Compound	Space group	Case	Method	Remark	Result
IrSi	P21/c	(1 0 0) surface plane, film thickness 4.2 Å	hybrid DFT (HSE06)	-	density of states N(E) averaged over approximately EF ± 0.2 eV 0.165 states/eV per atom
BaHf3N4	P63/mmc	C replacing N (C(N)) (3-fold site), 1 of 24 replaced	mBEEF	doubtful: it includes the strain energy of another functional's geometry	energy of substitution 2.33 eV